DFT results

At the DFT (LDA) level, the (001) facet of K2NiF4-type Sr2CrO4 (6.3-Å-thick slab) (remark: doubtful: it includes the strain energy of another functional's geometry) shows a surface energy σ of 0.79 J/m². According to TASK, a neutral P vacancy in Y3PO3 (P-1) (28-atom cell) has a net magnetic moment of the simulation cell (spin only) of 1 μ_B and a maximum local spin moment of 0.185 μ_B. According to DFT-r2SCAN, the (100) facet of BaPd2P4 (I4/mmm) (10.2-Å-thick slab) has a DOS within ~0.2 eV of EF of 0.196 states/eV per atom. At the MACE-MPA-0 (machine-learned potential) level, Cr4FeIr4 (Imm2) (remark: doubtful: the cell and its end members may not have kept one structure) shows an alloy formation enthalpy from the I4/mmm parent compounds Fe5Ir4 and Cr5Ir4 of -12.12 meV atom⁻¹. According to PBEsol+D3(BJ), Sr4BiSbO (Cmcm) (remark: doubtful: it includes the strain energy of another functional's geometry) has a formation energy from the elements of -1.74 eV atom⁻¹. According to DFT-HSE06, a Ti-on-Sc substitution in ScAg2CoF7 (Imma) (1 out of 4) (remark: not the ground state; doubtful) has a calculated maximum gap around the Fermi energy of 1.696 eV and a calculated ε(lowest unoccupied) − ε(highest occupied) of 1.696 eV. At the DFT-PBEsol level, the (100) facet of PbSn2Te3 (Immm) (9.0-Å-thick slab) shows a surface energy σ of 0.28 J/m². According to DFT-HSE06, a neutral Lu vacancy in Cs2Lu2Bi2S (I4/mmm) (35-atom cell) has a DOS within ~0.4 eV of EF of 0.267 states/eV per atom. According to DFT-r2SCAN, a 2D slab of TaW2SnS8 has a length of lattice vector a of 3.311 angstrom, a b lattice parameter of 11.69 angstrom and a thickness between the outermost atoms of 3.126 angstrom. According to DFT-r2SCAN, the (100) facet of MgZn2Te3 (I-4m2) (6.5-Å-thick slab) has an ionization potential (IP) of 5.56 eV. At the DFT-HSE06 level, the (11-20) facet of NaLiCuF6 (P312) (10.1-Å-thick slab) shows a net magnetic moment μ of 0.22 μB/atom. At the r²SCAN+SOC level, a neutral Nb vacancy in a sheet of TaNbAgS4 (28-atom cell, from the pure elements) shows an energy of formation of 4.90 eV. According to vdW-DF-C09, BaPb3O4 (Pm) has a CBM effective mass of 0.43 mₑ. According to DFT-HSE06, ScNiZnAl (Imm2) has a volume per atom of 14.8 Å³ per atom. According to DFT-r2SCAN, Na3PSe4 (R3m) has a length of lattice vector a of 10.34 angstrom and a lattice parameter c of 25.34 angstrom. According to DFT (LDA), the (10-10) facet of CoSn (P63/mmc) (10.0-Å-thick slab) has a work function φ of 4.35 eV. At the OFR2 level, ScNbPt2Sn2 (Pmn21) (remark: doubtful: it includes the strain energy of another functional's geometry) shows a formation energy from the elements of -0.90 eV atom⁻¹. According to DFT-HSE06, a neutral vacant Pt site in a sheet of Ge2PtS2Te2 (supercell of 35 atoms) has an ionization potential (IP) of 6.12 eV. According to DFT-PBEsol, Fe2Ni5 (C2/m) has a volume per atom of 10.6 Å³ per atom. According to DFT (LDA), Cu2Ga6As3PTe4 (Fmm2) (remark: doubtful: it includes the strain energy of another functional's geometry) has an alloy formation enthalpy from the P-4m2 parent compounds CuGa3As2Te2 and CuGa3P2Te2 of 1.242 meV atom⁻¹. At the B3LYP level, a neutral vacant As site in HfAsO4F (C2/m) (supercell of 28 atoms) shows a calculated maximum gap around the Fermi energy of 3.128 eV, a calculated ε(lowest unoccupied) − ε(highest occupied) of 3.128 eV, a net magnetic moment of the simulation cell (spin only) of 1 μ_B and a maximum local spin moment of 0.834 μ_B. According to DFT-HSE06, a Bi-on-Te substitution (site 2 of 4) in Cd4ZnSTe4 (Cm) (1 out of 12) has a calculated maximum gap around the Fermi energy of 0.918 eV and a calculated ε(lowest unoccupied) − ε(highest occupied) of 0.000 eV. According to DFT (LDA), the (110) surface of B2 ScZn (Pm-3m) (7.0 Å film) has a surface energy σ of 1.55 J/m². According to DFT-r2SCAN, a (11-20)-oriented slab of Sr2BiI (slab thickness of about 10 Å, indexed in the ordered cell, Bi atoms nearest the surface replaced with P) has a conduction band minimum below the vacuum level of 1.90 eV. At the DFT-r2SCAN level, Sc6Sb3AsSe2 (C2/m) shows a DOS within ~0.4 eV of EF of 0.395 states/eV per atom. At the DD-RSH-CAM level, Mg2Ga4SnGeN8 (Amm2) shows a median of the optical transition energies of 8.752 eV. According to PET-OMat-S (machine-learned potential), a Ta-on-Nb substitution in Hf2NbS3Te3 (P3m1) (1 out of 4) (remark: doubtful: it includes the strain energy of another functional's geometry) has a substitutional energy of 0.08 eV. At the DFT-r2SCAN level, the (11-20) surface of CoAu3Al6 (P3m1) (8.5 Å film) shows an average nearest-neighbor distance of 2.480 angstrom, a slab thickness between the outermost nuclei of 6.716 angstrom and a smallest interatomic separation of 2.343 angstrom. At the r²SCAN+D3(BJ) level, a sheet of Ga4Te2SeS shows an ionization potential (IP) of 5.73 eV. According to DFT-r2SCAN, Al substituting for Mn (site 2 of 2) in α-MnMoO4 (C2/m) (12.5% Al) (remark: not the ground state) has a length of lattice vector a of 10.33 angstrom, a b lattice parameter of 9.414 angstrom, a lattice parameter c of 7.110 angstrom, an average nearest-neighbor distance at the 6-coordinate dopant site of 1.929 angstrom and a change in average atomic volume of -2.664 %. According to PET-MAD-S 1.6 (machine-learned potential), LaTa2SiGeC (P4mm) has an alloy formation enthalpy from the P4/mmm parent compounds LaTa2Si2C and LaTa2Ge2C of -3.965 meV atom⁻¹. At the DFT-PBEsol level, the (110) facet of Hf2CrRh (P4/mmm) (4.5-Å-thick slab) shows a work function φ of 4.03 eV.